First-principles data

| crystal | case | functional | remark | result |
|---|---|---|---|---|
| crystalline Zr3Tl on amorphous HfO2 with 2 O/nm² between them | - | r²SCAN with HSE06 band edges | a learned potential made the glass; doubtful | hole barrier 4.283 eV |
| cubic ScAl3(111) deposited on hexagonal NiSb(10-10) | - | r²SCAN+rVV10 | - | work of separation 1.48 J/m²; shortest distance across 2.73 Å; contact potential -0.40 eV |
| In0.1875Al0.5625Ga0.25As0.875P0.125/AlAs heterostructure, strained to GaAs (001) | - | HSE06+SOC | - | electron barrier from the first layer into the second -0.187 eV; hole barrier from the first layer into the second 0.257 eV; calculated first layer's gap 1.901 eV; calculated second layer's gap 1.971 eV |
| hexagonal Ta3AlC2(0001) on cubic ZrO2(111) | - | r²SCAN+rVV10 with HSE06 band edges | this method failed a lab check: a barrier's change between two metals on one substrate | electron barrier 0.89 eV; hole barrier 4.10 eV |
| a-Y0.7Si0.3O1.65/Ga2AsSb | - | dielectric-dependent PBE0 | a learned potential made the glass; this method failed its lab check | calculated insulator gap 6.551 eV |
| amorphous Nb0.7Ga0.3O2.2 on GaN | - | r²SCAN with hybrid band edges | a learned potential made the glass; this method failed a lab check: barrier for electrons | electron barrier 1.146 eV |
| RuAl(110) deposited on B-terminated Mo2B(001) | - | r²SCAN+rVV10 | - | work of separation 4.36 J/m²; work of adhesion (at most twice the metal's surface energy) 4.36 J/m²; contact angle 52 degrees; spacing 1.58 Å |
| cubic HfB12(100) deposited on tetragonal Ba2OTe(001) | - | r²SCAN+rVV10 | - | shortest distance across 2.33 Å; interface dipole 1.91 eV |
| Y in place of Ni at the interface of NiSi(100) on Si(111) | 1.3×10¹⁴ per cm² | r²SCAN | another sort of site lies lower; a lone dopant may differ; an idealized interface; this method failed its lab check | electron barrier 0.25 eV; hole barrier 0.52 eV |
| In0.25Ga0.75As0.25Sb0.75/InAs heterostructure, strained to GaSb (110) | - | HSE06+SOC | - | electron barrier from the first layer into the second -0.578 eV; hole barrier from the first layer into the second 0.498 eV; calculated first layer's gap 0.334 eV; calculated second layer's gap 0.253 eV |
| HgxZn1−xS (x = 0.625)/MgS heterostructure, strained to ZnSe (001) | - | HSE06+SOC | - | electron barrier from the first layer into the second 1.979 eV; hole barrier from the first layer into the second 1.346 eV; calculated first layer's gap 1.213 eV; calculated second layer's gap 4.539 eV |
| cubic TmAu(110) deposited on cubic Lu2O3(110) | - | r²SCAN+rVV10 | - | shortest distance across 2.14 Å; interface dipole 2.15 eV |
| MAX-phase Ti2AlN(0001) deposited on tetragonal NiSi3P4(102) | - | r²SCAN+rVV10 | - | shortest distance across 2.37 Å; interface dipole -0.10 eV |
| monolayer GaTe on Pd(111) | - | r²SCAN+rVV10 with HSE06 band edges | this method failed a lab check: a barrier's change between two contacts, against spectra | electron barrier 0.962 eV; hole barrier 1.16 eV |
| In(101) deposited on Ta2C(01−11) | - | r²SCAN+rVV10 | - | work of separation 2.21 J/m²; work of adhesion (at most twice the metal's surface energy) 1.03 J/m²; contact angle 0 degrees; spacing 2.28 Å |
| bcc Mo(110) on cubic BaO(100) | - | r²SCAN+rVV10 with HSE06 band edges | this method failed a lab check: a barrier's change between two metals on one substrate | electron barrier 0.19 eV; hole barrier 3.03 eV |
| monolayer WSi2N4 on Ti(0001) | - | r²SCAN+rVV10 with HSE06 band edges | this method failed a lab check: a barrier's change between two contacts, against spectra | electron barrier 0.777 eV; hole barrier 1.917 eV |
| fcc Rh(100) deposited on monoclinic Ca3V2O8(100) | - | r²SCAN+rVV10 | - | shortest distance across 2.10 Å; interface dipole 1.15 eV |
| tetragonal CuInSe2(101)/tetragonal CuAlSe2(101) heterointerface | - | HSE | not checked against measurements | valence offset (film less substrate) 0.25 eV; conduction offset (film less substrate) -1.32 eV |
| In0.0625Al0.6875Ga0.25N/AlN heterostructure, strained to AlN (0001) | - | HSE06+SOC | - | electron barrier from the first layer into the second 0.857 eV; calculated first layer's gap 4.302 eV; calculated second layer's gap 5.636 eV |
| TiAl(101) deposited on polar orthorhombic hafnia-structured HfO2(210) | - | r²SCAN+rVV10 | this method failed a lab check: a work of adhesion's change between two substrates | work of separation 1.96 J/m²; work of adhesion (at most twice the metal's surface energy) 1.96 J/m²; contact angle 92 degrees |
| tetragonal TaTe4(100) on hexagonal AcBr3(11-20) | - | r²SCAN+rVV10 with HSE06 band edges | this method failed a lab check: a barrier's change between two metals on one substrate | electron barrier 1.88 eV; hole barrier 3.05 eV |
| Ni(111) deposited on LaGaO3(100) | - | r²SCAN+rVV10 with HSE06 band edges | - | electron barrier 2.03 eV |
| Ni(001) deposited on NaCl(001) | - | r²SCAN+rVV10 with HSE06 band edges | - | electron barrier 2.34 eV |